Computed values

Within harmonic transition-state theory on rev-vdW-DF2, CCHCHCHC(a) → CHCHCHC(a) + C(a) on Ru(0001) precovered with 9.8 × 10¹⁴ O atoms/cm² (surface cell area 1.02 nm²) (remark: this method missed its lab check on clean surfaces' barriers; the barrier may be too low, as DFT didn't follow the whole path) is found to have a log10 of the forward rate constant in s⁻¹ (200 °C) of -15.4, a log10 of the forward rate constant in s⁻¹ (300 °C) of -10.5, a log10 of the forward rate constant in s⁻¹ (400 °C) of -7.1 and a log10 of the backward rate constant in s⁻¹ (300 °C, per site at unit coverages) of 3.2.